Calculated properties

At the rev-vdW-DF2 level, a parallel-oriented MoS2 bilayer during a lateral shift of its top layer from AbA BcB to AbA CaC stacking (at +2% biaxial strain, sites lettered from the bottom, anions in capitals) (remark: not checked against measurements) shows an interlayer shear strength of 530 MPa.

According to LDA, a bilayer of WSiGeN4 (N-Si-N-W-N-Ge-N from the bottom) on WSi2N4 sliding from AbBcBbA BaAcAaB to AbBcBbA CbBaBbC stacking (sites lettered from the bottom, anions in capitals, strained to a common lattice) (remark: not checked against measurements) has a peak interlayer shear stress (out of AbBcBbA BaAcAaB stacking) of 1298 MPa.